{"compound": "single Rh adatom at an Sn-substituted A-type step of Rh(111), with every second edge atom replaced by Sn", "method": "transition-state theory on PBEsol", "remark": "the same calculation in r2SCAN+rVV10 missed its lab check on barriers; the added element's arrangement is assumed; the prefactor is assumed, and may be tenfold off; only a scale, as the barrier is under 3 kT", "per-path rate constant for interlayer exchange down the step at 400 °C [s⁻¹]": 1e+11}
{"compound": "a single Cu adatom at a B step (with a triangular microfacet), with Zn in every second site of its edge, of Cu(111)", "method": "transition-state theory on PBEsol with r²SCAN+rVV10's prefactor", "remark": "the same calculation in r2SCAN+rVV10 missed its lab check on barriers; the added element's arrangement is assumed; the prefactor is assumed, and may be tenfold off", "per-path rate constant for interlayer exchange down the step at 25 °C [s⁻¹]": 1e+10, "per-path rate constant for interlayer exchange down the step at 100 °C [s⁻¹]": 2.9e+10, "per-path rate constant for interlayer exchange down the step at 250 °C [s⁻¹]": 9.8e+10}